gaseous PtI2, name: platinum diiodide | binary-encounter-Bethe (BEB) theory on Hartree-Fock orbitals with an ωB97M-V threshold (remark: not checked against measurements; its ionization threshold is unsure; Hartree-Fock's electronic state may differ from DFT's) | peak electron-impact total ionization cross section (TICS) 15.5 Å² | electron ionization (EI) cross-section peak energy 58 eV
isolated Ti⁰–Co⁰ atom pair, pair energy minus the sum of the isolated-atom energies, lowest state found | scalar-relativistic r²SCAN (remark: not checked against measurements; r2SCAN's free Ti atom has a configuration that isn't the lowest in CCSD(T); r2SCAN's free Co atom has a configuration that isn't the lowest in CCSD(T)) | V(r = 0.8 Å) 158.5 eV | V(r = 0.9 Å) 91.15 eV | V(r = 1 Å) 52.03 eV | V(r = 1.1 Å) 28.38 eV | V(r = 1.2 Å) 14.24 eV | V(r = 1.3 Å) 5.976 eV